Calculated properties

crystal; symmetry; functional; volume [Å³ per atom]
MgSbAs; I212121; GGA-PBEsol; 26.3